Q: What does BLYP give for Pb3Sn3Se5Te in P4mm, #99?
A: The hole effective mass (harmonic mean over directions) is 0.239 m0.

Q: What does r²SCAN+D3(BJ) give for C18H16N2O4 in P-1, #2 (at 3 GPa) (remark: doubtful)?
A: The hole effective mass (harmonic mean over directions) is 3.666 m0.

Q: What does DFT (PBEsol) give for Nb2BiInO8 in I-4, #82?
A: The hole effective mass (harmonic mean over directions) is 1.597 m0.

Task: estimate the r2SCAN meta-GGA result for Sn3Br4I2 in P-3m1, #164 (-2% biaxial strain in the (0001) plane).
Answer: hole effective mass (harmonic mean over directions) 1.272 m0

Q: What does DFT-LDA give for BeZn3Se4 in P-43m (-3% uniaxial strain along [001])?
A: The hole effective mass (harmonic mean over directions) is 0.301 m0.

Task: estimate the vdW-DF-cx result for WGaAlO6 in P-31c, #163.
Answer: hole effective mass (harmonic mean over directions) 1.022 m0

Task: estimate the DFT (PBEsol) result for Bi2CdK2Rb2 in R-3m, #166 (+2% biaxial strain in the (10-10) plane, other dimensions held) (remark: doubtful: the gap is so narrow that the bands may be inverted).
Answer: hole effective mass (harmonic mean over directions) 1.207 m0

Task: estimate the r²SCAN+D3(BJ) result for ZnLaGeI in R-3m, #166.
Answer: hole effective mass (harmonic mean over directions) 0.467 m0

Q: What does DFT (PBEsol) give for NaAlSiTe4 in I-4?
A: The hole effective mass (harmonic mean over directions) is 0.752 m0.

Q: What does DFT (PBEsol) give for Sr3AsClBr2 in P4/mmm, #123?
A: The hole effective mass (harmonic mean over directions) is 0.356 m0, the Voigt–Reuss–Hill shear modulus is 20.83 GPa, the E_Hill is 51.74 GPa, the elastic stiffness constant C11 is 83.72 GPa and the elastic stiffness constant C12 is 9.61 GPa.

Task: estimate the rVV10 result for C2H7N3S2 in P-1, #2 (remark: doubtful).
Answer: hole effective mass (harmonic mean over directions) 3.978 m0

Q: What does vdW-DF-C09 give for beta-vanadium(V) oxide?
A: The hole effective mass (harmonic mean over directions) is 2.374 m0.

Task: estimate the r²SCAN+rVV10 result for C2I4O2Pt2 in C2/c (at 2 GPa) (remark: doubtful).
Answer: hole effective mass (harmonic mean over directions) 1.613 m0

Task: estimate the N12 result for Ni2TiZrSi2 in P-4m2, #115.
Answer: hole effective mass (harmonic mean over directions) 0.964 m0, Voigt–Reuss–Hill shear modulus 87.65 GPa, E_Hill 224.1 GPa, elastic stiffness constant C11 290.2 GPa and elastic stiffness constant C12 107.5 GPa

Task: estimate the HISS result for NiCs2Cl5 in P4/mmm, #123.
Answer: hole effective mass (harmonic mean over directions) 1.473 m0, max. Γ phonon freq. (computed cell) 369.3 cm-1 and highest spin magnetic moment among all atomic sites 1.087 μB

Task: estimate the rVV10 result for carbon dioxide in P4_2/mnm, #136 (at 4 GPa) (remark: doubtful: two programs disagree under rVV10).
Answer: hole effective mass (harmonic mean over directions) 2.129 m0

Task: estimate the r2SCAN meta-GGA result for Sr2CaPBi in P4/mmm, #123.
Answer: hole effective mass (harmonic mean over directions) 0.130 m0

Task: estimate the r²SCAN+D3(BJ) result for CaSbTe3 in R-3.
Answer: hole effective mass (harmonic mean over directions) 0.357 m0

Q: What does r2SCAN meta-GGA give for calcium scandate in Pnma, #62 (+3% uniaxial strain along [010])?
A: The hole effective mass (harmonic mean over directions) is 1.772 m0, the strain energy is 9.383 meV per atom and the uniaxial stress (tension positive) is 8.560 GPa.

Q: What does DFT (PBEsol) give for CsBrF6 in R-3m (-1.5% uniaxial strain along [0001]) (remark: doubtful)?
A: The hole effective mass (harmonic mean over directions) is 6.446 m0.

Q: What does DFT (PBEsol) give for Li2CaSiTe4 in I-42m, #121?
A: The hole effective mass (harmonic mean over directions) is 0.372 m0, the Voigt–Reuss–Hill shear modulus is 9.99 GPa, the E_Hill is 26.85 GPa, the elastic stiffness constant C11 is 48.68 GPa and the elastic stiffness constant C12 is 15.46 GPa.

Q: What does r²SCAN+D3(BJ) give for C8H12N4 in P-1, #2 (remark: doubtful)?
A: The hole effective mass (harmonic mean over directions) is 7.808 m0.

Task: estimate the EV93 result for W3SSe5 in Cm, #8.
Answer: hole effective mass (harmonic mean over directions) 0.842 m0

Task: estimate the r2SCAN meta-GGA result for Ag2SiSe3 in Cmc2_1, #36.
Answer: hole effective mass (harmonic mean over directions) 0.750 m0